With ωB97X-D3(BJ), we obtain for the gas-phase oxidative addition NbHCp2 + CH3OH → NbH2(CH3O)Cp2 a Hirshfeld charge on the Nb in the first reactant of 0.39 e, a O-H distance (reacting bond in the second reactant) of 0.96 Å, a O-H Mayer bond order (reacting bond in the second reactant) of 0.98 and a Hirshfeld charge on the O in the second reactant of -0.26 e.